- monoclinic In3MgBa2 in Cm, #8, at 0.5 GPa: HSE12s+SOC N(E) within ~0.2 eV of EF 0.445 states/eV per atom
- orthorhombic IrPd2Mo in Cmcm, #63: optB86b-vdW calculated bandgap 0.00 eV
- HfAu4Al in Cmmm: HSE03 calculated bandgap 0.00 eV
- monoclinic Y6P3TeSe2 in C2/m, #12: r2SCAN meta-GGA formation energy per atom -1.97 eV atom⁻¹
- monoclinic TiHfSe2Te2 in Pm, #6: optB88-vdW volume 27.1 A^3/atom
- orthorhombic Ga5N3O3 in Pmm2, #25: r2SCAN+D3(BJ) (remark: doubtful) harmonic mean of the directional hole effective masses 2.512 m₀
- trigonal AlLiS2 in P3m1, #156: r2SCAN meta-GGA (remark: without LO-TO splitting) highest-frequency Γ mode without LO–TO splitting 472 cm^-1
- tetragonal CoMo2Ti3 in P4/mmm, #123: r2SCAN meta-GGA lowest optical-branch frequency at the BZ center (negative for an imaginary mode) 82.78 cm^-1